Simulation summary

compound & system & theory & result \\
\hline
gaseous Al(NH3)⁻ & triplet, in loosely held pieces, anion of: amminealuminium & ωB97X-D3(BJ) & Al–N distance 3.315 Å \\
the reactant complex of the gas-phase ligand exchange Ru(Me-amd)2(CO)2 + AlH3 → RuH(Me-amd)(CO)2 + AlH2(Me-amd) & singlet; Me-amd: N,N'-dimethylacetamidinate & ωB97X-D3(BJ) & Al–N distance (bond formed in the reaction) 2.02 Å; Mayer bond order (MBO) of the Al–N bond created during the reaction 0.50 \\
gas-phase reaction Al(CH3CH(CH3)O)(CH3)2 + Si(NH2)4 → Al(CH3CH(CH3)O)(CH3)(NH2) + Si(CH3)(NH2)3 & second reactant: a molecular model of an amino group; surface modeled: silicon nitride & ωB97X-D3(BJ) & Al-N bond length in the first product (bond formed by the reaction) 1.78 Å; Al-N Mayer BO (bond formed, product 1) 1.18; partial atomic charge (Hirshfeld) on Al in product 1 0.60 e; length of the newly formed Si–C bond in the second product 1.87 Å; Mayer bond order of the second product's new silicon–carbon bond 1.12; charge on the silicon centre in the second product by Hirshfeld partitioning 0.45 e \\
the first transition state in the aqueous cleavage of the Al-N bond of [Al(OH)3-NH2]⁻ (a cluster model of AlN in an alkali) by H2O2 (keeping its O-O bond) & 3 further explicit waters, etchant at 1 mol/L, a path on which the metal first binds the new group; at this point: Al-O forms & B3LYP-D4/C-PCM & length of the Al–N bond to the leaving group 1.976 Å; magnitude of the imaginary vibrational frequency 102 cm-1; internuclear distance of the nascent Al–O bond 2.967 Å; angle θ between the incipient bond and the bond to the leaving group (LG) 176 deg \\